| formula | symmetry | case | functional | remark | result |
|---|---|---|---|---|---|
| amorphous InGaZnO4 cooled from the melt at 3 K/ps | - | O atom (bonded to 1 Ga and 2 Zn; 3.70 Å from the defect) at interstitial H (charge -1; as a hydroxyl; nearest metals Ga at 2.4 Å, Zn at 2.5 Å, Zn at 2.9 Å, Zn at 2.9 Å and Ga at 3.1 Å) | LAK on r2SCAN geometries | such values missed their lab check; a learned potential made the glass; metals trap two of the electrons, and in HSE06 such forms are almost never as stable as charge +1 | NQCC C_Q for ¹⁷O 3.23 MHz |
| monoclinic HfO2 | P21/c | Sc on Hf's site, net spin 1 μB at charge 0 and 0 μB at charge -1 | HISS | the same atoms are lower as another defect; the host also self-traps holes; from an extrapolated curve; such barriers missed their lab check, and real ones can be far lower | classical hole trapping barrier from configuration-coordinate potential energy curves, defect charge -1 before capture 0.01 eV; Marcus hole-capture barrier, q = -1 0.02 eV |
| Nb | Im-3m | exchange of a solute V atom with a neighboring Nb vacancy, d = 2.86 Å, Δ(x, y, z) = (0.5, 0.5, 0.5) in fractional coordinates | r2SCAN + a wind-force scattering model | this method missed its lab check; not relaxed in its magnetic state; its sign is often wrong in transition metals | wind effective charge–resistivity product K for current along the hop direction (negative if the atom is pushed with the electrons) 85 μΩ cm |
| a Si vacancy near the interface of Si4O5N2 on Si(001) | - | 3.3 Å into the Si from interface 2, at a site bonded to 4 Si, Fermi level at the VBM of Si, against Si | HSE06 | one site in one model; probably a metastable form; not converged with the cell's size; not checked against measurements | formation energy for a defect charge of -1 4.42 eV |